r²SCAN run on La2NiPdSi4 [#38] finished: mean Bader charge (La) = 1.50 e, mean Bader charge (Ni) = -0.70 e, mean Bader charge (Pd) = -1.19 e, mean Bader charge (Si) = -0.28 e
r2SCAN+rVV10 run on C15H20BrNO3 [#4] finished: mean Bader charge (C) = 0.27 e, mean Bader charge (H) = 0.04 e, mean Bader charge (O) = -1.16 e, mean Bader charge (N) = -1.26 e, mean Bader charge (Br) = -0.08 e
r²SCAN run on NbRh2 [#62] finished: mean Bader charge (Nb) = 1.40 e, mean Bader charge (Rh) = -0.70 e
r²SCAN run on AgRh2Sr6 [#162] finished: mean Bader charge (Sr) = 1.12 e, mean Bader charge (Rh) = -2.35 e, mean Bader charge (Ag) = -2.00 e
r²SCAN run on Al2Cu [#141] finished: mean Bader charge (Cu) = -1.42 e, mean Bader charge (Al) = 0.71 e
r²SCAN run on Ag5F4I [#12] finished: mean Bader charge (Ag) = 0.65 e, mean Bader charge (I) = -0.24 e, mean Bader charge (F) = -0.75 e
r2SCAN+U run on PbBi2NiO6 [R3] finished: mean Bader charge (Pb) = 2.06 e, mean Bader charge (Bi) = 1.92 e, mean Bader charge (Ni) = 1.36 e, mean Bader charge (O) = -1.21 e
r²SCAN run on IrSbSc4 [#11] finished: mean Bader charge (Sc) = 1.25 e, mean Bader charge (Ir) = -2.93 e, mean Bader charge (Sb) = -2.05 e
r²SCAN run on Ti3Nb2Mo [P21/m] finished: mean Bader charge (Ti) = 0.89 e, mean Bader charge (Nb) = -0.47 e, mean Bader charge (Mo) = -1.71 e
r²SCAN run on In2Pd2Pt3 [#12] finished: mean Bader charge (Pd) = -0.24 e, mean Bader charge (Pt) = -0.46 e, mean Bader charge (In) = 0.92 e
r²SCAN run on CoGe2LaRu [#119] finished: mean Bader charge (La) = 1.56 e, mean Bader charge (Co) = -0.20 e, mean Bader charge (Ru) = -0.64 e, mean Bader charge (Ge) = -0.36 e
r²SCAN run on Co2La8Mg [#12] finished: mean Bader charge (La) = 0.41 e, mean Bader charge (Mg) = 0.51 e, mean Bader charge (Co) = -1.88 e
r2SCAN+U run on F6Li2W [#136] finished: mean Bader charge (Li) = 0.92 e, mean Bader charge (W) = 2.75 e, mean Bader charge (F) = -0.77 e
r²SCAN run on LaMg10Pd2 [#69] finished: mean Bader charge (La) = 1.09 e, mean Bader charge (Pd) = -3.30 e
r²SCAN run on As2La2NiPd [#187] finished: mean Bader charge (La) = 1.61 e, mean Bader charge (Ni) = -0.37 e, mean Bader charge (Pd) = -0.68 e, mean Bader charge (As) = -1.08 e
r²SCAN run on Ga5Sr2Zn [#63] finished: mean Bader charge (Sr) = 1.36 e, mean Bader charge (Zn) = -0.50 e, mean Bader charge (Ga) = -0.44 e